Calculated properties

PBEsol predicts that the (110) facet of MgBa2SeO6 [Fm-3m, No. 225] (d_slab = 5.6 Å) has a CBM depth below vacuum of 4.1 eV.
HSE12+SOC gives the (11-20) surface of Ge5S2Se2Te [R3m] (5.9 Å film) a CBM depth below vacuum of 4.0 eV.
r2SCAN+SOC gives the (100) facet of Cd3S2Te [Imm2, No. 44] (d_slab = 8.5 Å) a CBM depth below vacuum of 4.0 eV.
r2SCAN predicts that the (010) facet of InTlF3 [C2/m, No. 12] (d_slab = 4.4 Å) has a CBM depth below vacuum of 3.1 eV.
HSE12 predicts that a two-dimensional (2D) nanosheet of SnLiBr3 [Cmc21, No. 36] (2 ML) has a CBM depth below vacuum of 3.2 eV.
HSE06 gives a (001) film of EuCrO3 (about 8 Å thick, with S for the outermost O) a CBM depth below vacuum of 6.4 eV.
LDA predicts that the (010) surface of Bi3InSe6 [P21/m] (4.1 Å film) has a CBM depth below vacuum of 4.5 eV.
r2SCAN gives a (010) film of GaAlN2 (about 8 Å thick, with B for the outermost Ga) a CBM depth below vacuum of 3.5 eV.
optB88-vdW predicts that a two-dimensional (2D) nanosheet of HfSnSe3 [P21/m, No. 11] (layer number N = 1) has a CBM depth below vacuum of 4.9 eV.
MS1 predicts that the (010) facet of Sc2Te3 [P21/m, No. 11] (d_slab = 4.1 Å) has a CBM depth below vacuum of 4.2 eV.
PBEsol gives a film, in (001) orientation, of Sn2CaTe3 (around 13 Å thick, {110} surface in the parent cubic setting) a CBM depth below vacuum of 4.6 eV.
r2SCAN predicts that the (010) facet of CrIn2TeO8 [Cmmm, No. 65] (d_slab = 3.4 Å) has a CBM depth below vacuum of 6.1 eV.
BLYP predicts that the (100) facet of AuCs2Br7 [I4/mmm, No. 139] (d_slab = 11.9 Å) has a CBM depth below vacuum of 4.8 eV.
HSE03 predicts that a two-dimensional (2D) nanosheet of SbAsTe3 [C2/m, No. 12] (layer number N = 1) has a CBM depth below vacuum of 4.2 eV.
r2SCAN gives the (111) facet of antifluorite Mg2C (d_slab = 12.5 Å) a CBM depth below vacuum of 2.0 eV.
r2SCAN+D3(BJ) gives a vanadium atom occupying a Te lattice site in a sheet of Ti2TeSe6 (on 1 of 5 sublattice sites) a CBM depth below vacuum of 5.6 eV.
N12-SX predicts that the (100) facet of ordered Cd0.8Zn0.2Te [I-4, No. 82] (d_slab = 5.1 Å) has a CBM depth below vacuum of 3.2 eV.
vdW-DF2 predicts that the (100) facet of InSrN [P4/nmm, No. 129] (d_slab = 7.7 Å) has a CBM depth below vacuum of 2.8 eV.
r2SCAN+rVV10 gives the (110) surface of Ba2Nb2O7 [C2/m] (6.2 Å film) a CBM depth below vacuum of 1.7 eV.
PBEsol gives the (010) facet of TiVLiSe4 [Cm, No. 8] (d_slab = 3.5 Å) a CBM depth below vacuum of 5.2 eV.
r2SCAN predicts that the (11-20) surface of MgHgZn2Te4 [P3m1] (6.6 Å film) has a CBM depth below vacuum of 3.5 eV.
HSE06 gives the (101) facet of VRb2F2Br4 [I4/mmm, No. 139] (d_slab = 11.6 Å) a CBM depth below vacuum of 4.7 eV.
HISS predicts that Te substituting for S in a sheet of HfS2 (1 in 24) has a CBM depth below vacuum of 4.9 eV.
HSE06 gives the (101) facet of Rb2TeBr4I2 [I4/m, No. 87] (d_slab = 19.1 Å) a CBM depth below vacuum of 3.8 eV.
r2SCAN gives a sheet of AsP a CBM depth below vacuum of 4.0 eV.
HSE06@PBE predicts that the (11-20) facet of ordered Mg0.5Zn0.5S0.5Se0.5 [R3m, No. 160] (d_slab = 8.0 Å) has a CBM depth below vacuum of 3.2 eV.
HSE06 predicts that the (110) surface of Cs2TiF6 [Fm-3m] (6.4 Å film) has a CBM depth below vacuum of 2.2 eV.
TASK predicts that a two-dimensional (2D) nanosheet of ordered WSe0.5Te1.5 [Pmc21, No. 26] (2 ML) (remark: doubtful) has a CBM depth below vacuum of 3.1 eV.
HSE06 gives the (010) facet of ordered Ga0.6Al0.4As0.8Sb0.2 [Cm, No. 8] (d_slab = 4.1 Å) a CBM depth below vacuum of 3.4 eV.
HSE06 predicts that the (11-20) facet of SrLi2Na2P2 [R-3m, No. 166] (d_slab = 8.8 Å) has a CBM depth below vacuum of 2.3 eV.
r2SCAN+rVV10+SOC gives a two-dimensional (2D) nanosheet of InSbTe3 [Pnma, No. 62] (layer number N = 1) a CBM depth below vacuum of 4.2 eV.
rVV10 predicts that a two-dimensional (2D) nanosheet of Ga6Te3SeS2 [Cm, No. 8] (layer number N = 1) (remark: doubtful) has a CBM depth below vacuum of 4.0 eV.